Computed values

YIn2N3 (space group P-3m1); PET-MAD-S 1.6+D3(BJ) (machine-learned potential); bulk modulus K 173 GPa
Ga6BSi2 (space group P-62m); SevenNet-l3i5 (machine-learned potential); average volume per atom 16.4 Å3/atom
PbSi3C2Ge2 (space group P3m1), at 6 GPa; DFT (r2SCAN) (remark: doubtful: the k-mesh, or the interpolation on it, may be too coarse); density of states N(E) averaged over approximately EF ± 0.2 eV 0.162 states/eV per atom
Pd4Au3Ag2Sn3 (space group P-3m1); rev-vdW-DF2; density of states N(E) averaged over approximately EF ± 0.4 eV 0.407 states/eV per atom
Ge8SSe7 (space group Cm), +2.4% biaxial strain in the (001) plane; optB88-vdW; conduction-band effective mass 0.28 m_0
LaIrP (space group I41md), -2.25% biaxial strain in the (110) plane; SCAN; density of states N(E) averaged over approximately EF ± 0.2 eV 0.671 states/eV per atom
Ba2LaNbO6 (space group C2/m), -3% biaxial strain in the (100) plane; DFT (PBE); calculated band-gap energy 3.26 eV
Mg3Na2P2S (space group P4/mmm), -0.8% biaxial strain in the (001) plane; DFT (PBEsol) (remark: without LO-TO splitting); highest phonon wavenumber at q = 0 (without LO–TO splitting) 395 cm-1
WPtS2Se2 (space group P2/m); DFT (r2SCAN); density of states N(E) averaged over approximately EF ± 0.2 eV 0.516 states/eV per atom
InAl3As4 (space group P-43m); RPBE; hole effective mass mh* harmonically averaged over directions 0.196 m_0
TaCo (space group Pm-3m); PET-OMat-S (machine-learned potential) (remark: not the ground state); longitudinal acoustic velocity (polycrystalline average) 4.367 km s⁻¹; vt (polycrystal) 1.899 km s⁻¹; elastic Debye temperature θD 261.6 K
Ir3Rh (space group C2/m), +2.25% shear strain between [100] and [010]; DFT (PBEsol); density of states N(E) averaged over approximately EF ± 0.2 eV 0.976 states/eV per atom; strain-induced change in total energy 4.301 meV per atom; shear component of the stress tensor 4.364 GPa